C8H2I3NO4Pb [P31] by r²SCAN+rVV10 => mn* parallel to the (001) plane 0.80 m0, me* along c 16 m0
Y3MgAgAu2Ga2 [No. 38] by r²SCAN => average Y Bader charge 1.71 e, average Mg Bader charge 1.42 e, average Ag Bader charge -1.52 e, average Au Bader charge -2.10 e, average Ga Bader charge -0.42 e
Fe4Rh2Pd3 [No. 164] by r²SCAN => shortest Fe–Fe bond length 2.46 Å, Fe–Pd nearest-neighbor distance 2.49 Å, Fe–Rh nearest-neighbor distance 2.52 Å
YHfN2 [R-3m] by r²SCAN => CIELAB lightness L* 86, a* value -4, CIELAB b* 95, CIELAB chroma 95
Ca3Ag2In [No. 123] by r²SCAN => plasma energy 5.38 eV, root-mean-square Fermi velocity 7.00 ×10⁵ m/s, figure of merit ρ0λ 13.9 ×10⁻¹⁶ Ω m², minimum plasma energy ħω_p 4.32 eV, maximum Drude plasma frequency 5.84 eV, ρ × λ (best axis) 11.6 ×10⁻¹⁶ Ω m²
CrB-type HfAl by r²SCAN => N(EF) including spin-orbit coupling 0.52 per eV per atom, cohesive energy including spin-orbit coupling 5.26 eV per atom
BaCo2(PO4)2 [No. 147] by r²SCAN+U => C15 -3.0 GPa
Nb6PtSb [No. 200] by r²SCAN => average Nb Bader charge 0.53 e, average Pt Bader charge -1.99 e, average Sb Bader charge -1.20 e
K2CeTeO6 [No. 225] by r²SCAN => K-site Vzz 0.00 ×10²¹ V/m², Ce-site Vzz 0.00 ×10²¹ V/m², Te-site Vzz 0.00 ×10²¹ V/m², O-site Vzz 11.0 ×10²¹ V/m², asymmetry parameter of the electric field gradient at O 0.00, O quadrupolar coupling magnitude 6.81 MHz
Tl4SiSe4 [No. 15] by r²SCAN+rVV10 => me* 0.61 m0
Sr7O(BO3)4 [C2/c] by r²SCAN shifted to the HSE06 gap => absorption threshold for vertical transitions at α = 1 μm⁻¹ 6.27 eV, calculated onset–gap separation (E_onset − E_gap) 0.49 eV, absorption threshold for vertical transitions at α = 10 μm⁻¹ 7.20 eV, absorption coefficient at 589 nm from direct transitions 0.00 per μm, photovoltaic efficiency limit of a 0.5 μm film from direct optical transitions 0.0 %
BaLa2Ag3 [No. 123] by r²SCAN => plasma energy 4.08 eV, root-mean-square Fermi velocity 4.55 ×10⁵ m/s, figure of merit ρ0λ 14.4 ×10⁻¹⁶ Ω m², minimum plasma energy ħω_p 3.14 eV, maximum Drude plasma frequency 4.48 eV, ρ × λ (best axis) 12.2 ×10⁻¹⁶ Ω m²